Cu$_2$Ni$_3$Hf (10-11) (No. 160), no spin
functional: r2SCAN meta-GGA
surface energy: 2.2 J/m2

GaBeAsTe (021) (No. 17)
functional: r2SCAN+rVV10
surface energy: 0.7 J/m2

Pt$_7$Ni$_2$ (109) (No. 139)
functional: r2SCAN meta-GGA
surface energy: 1.8 J/m2

PaNaO$_3$ (001) (No. 62)
functional: r2SCAN meta-GGA
surface energy: 1.1 J/m2